DFT results

rhombohedral NbTlO₃ in R3m, No. 160 was studied in DFT-HSE06, where its calculated minimum direct band gap equals 2.47 eV.
Within DFT-r2SCAN, tetragonal CdMo₆B₆ in I4̄m2, No. 119 is found to have a shear modulus of 136 GPa and an E-modulus of 339 GPa.
tetragonal Pt₁₁Mg₅Ge₂ in P4/mmm, No. 123 was studied in DFT-r2SCAN, where its shear modulus equals 69 GPa and its E-modulus equals 183 GPa.
Within DFT-HSE06, hexagonal CaPo in P6₃/mmc, No. 194 is found to have a calculated minimum direct band gap of 2.13 eV, a calculated Eg^SOC of 1.67 eV, a crystal density of 4.81 g/cm3 and an energy above the convex hull of competing phases of 124 meV per atom. In the lab, CaPo (halite type, Fm-3m) shows a density of 6.04 g/cm³.